Computed values

## In3NAsSb (11-20) surface [P3m1], 6.3 Å film
PBE results
electron affinity χ: 4.49 eV